First-principles data

## PtTl2Cl5Br [#107], neutral bromine monovacancy (V_Br), 36-atom simulation cell, with respect to the elemental phases
SevenNet-l3i5 (machine-learned potential) results
E_form: 1.0 eV

## NiCu3Ca2As4 [#115], neutral arsenic monovacancy (V_As) (site 3 of 3), 30-atom simulation cell, with respect to the elemental phases
rMS-RPBEl results
remark: doubtful: it includes the strain energy of another functional's geometry
E_form: 3.0 eV

## Hf3Si2 [#127], neutral hafnium monovacancy (V_Hf) (6-fold site), Hf-rich case, periodic cell with 30 atoms
HSE06 results
remark: doubtful: it includes the strain energy of another functional's geometry
E_form: 4.3 eV

## Ti3CAsN [#164], neutral carbon monovacancy (V_C), 48-atom simulation cell, with respect to the elemental phases
HSE06 results
remark: doubtful: it includes the strain energy of another functional's geometry
E_form: 2.6 eV